1. ordered PbS0.5Se0.5, free-standing 2D crystal: HSEsol (remark: doubtful) EA 2.84 eV
2. CsHgTlCl6 (P312), +1% uniaxial strain along [11-20]: r2SCAN meta-GGA m_e* 1.02 m0
3. CrFePt6 (P4/mmm, tetragonal), +0.8% biaxial strain parallel to (110): r2SCAN meta-GGA DOS near E_F (about ±0.2 eV) 0.990 states/eV per atom, spin polarization P close to the Fermi level 35.55 %, highest spin magnetic moment among all atomic sites 3.552 μB, strain-induced change in total energy 1.602 meV per atom, half-trace of the in-plane stress tensor (compression negative) 2.220 GPa
4. Sn7SSe5Te (R3m, rhombohedral): PET-OMAD-S (machine-learned potential) bulk modulus B_0 54 GPa
5. Ga6AlN2Sb5 (Cm, monoclinic): r2SCAN meta-GGA mean atomic volume 22.8 Å^3/atom
6. TiCr2Pd9 (P4/mmm): HSE06 hybrid DFT net spin moment 0.57 Bohr magnetons per atom
7. Zr4Te3SeH4I4 (R3m): PBE0 calculated minimum vertical band gap 3.102 eV
8. YAlI (P-3m1, trigonal): rev-vdW-DF2 formation energy per atom -1.09 eV atom⁻¹
9. Pt8Al (I4/mmm, tetragonal): DFT-LDA calculated E_g 0.00 eV
10. LiCuZnHfS4 (P222, orthorhombic), under uniaxial strain of -2% in the [010] direction: DFT (PBEsol) mean atomic volume 19.8 Å^3/atom
11. EuI3O9 (P21/c, monoclinic): r2SCAN meta-GGA net spin moment 0.46 Bohr magnetons per atom
12. Be2Sn2P3Sb (C2): HSE06 hybrid DFT calculated E_g 0.98 eV
13. Co2PtPd (P4/mmm, tetragonal), under uniaxial strain of -0.5% in the [001] direction: DFT (PBEsol) mean transverse normal strain 0.150 %
14. ordered Ga2Sb1.5As3.5 (R3, rhombohedral): MACE-MPA-0 (machine-learned potential) (remark: without LO-TO splitting) top zone-centre optical mode 224 cm^-1
15. BeCd3S2Te2 (R3m, rhombohedral): HSE06 hybrid DFT mean atomic volume 27.0 Å^3/atom
16. Cr5Ir (P4/mmm, tetragonal), -2% biaxial strain parallel to (100): PET-OMat-S (machine-learned potential) strain-induced change in total energy 12.78 meV per atom, half-trace of the in-plane stress tensor (compression negative) -8.559 GPa
17. CuPN2 (I-42d, tetragonal): vdW-DF-cx mean atomic volume 9.7 Å^3/atom
18. TiVRh (P2/c, monoclinic): optB88-vdW DOS near E_F (about ±0.4 eV) 1.047 states/eV per atom
19. Bi2Ge2O7 (C2/m): MACE-MPA-0 (machine-learned potential) (remark: without LO-TO splitting) top zone-centre optical mode 834 cm^-1
20. Mg4La4Zn3CdIn4 (P-43m): r2SCAN meta-GGA bulk modulus B_0 51 GPa
21. WMn2Ni (P4/mmm, tetragonal): PBEsol+SOC DOS near E_F (about ±0.2 eV) 0.872 states/eV per atom, highest spin magnetic moment among all atomic sites 0.852 μB, largest orbital moment magnitude on any atom 0.010 μB
22. PtSn2Nb2S10 (P-3m1, trigonal): r²SCAN+rVV10 DOS near E_F (about ±0.4 eV) 0.256 states/eV per atom
23. BaSn3S4 (Cmmm, orthorhombic): HSEsol calculated E_g 0.31 eV
24. CSi5 (C222, orthorhombic): PET-OMat-S (machine-learned potential) formation energy per atom 0.17 eV atom⁻¹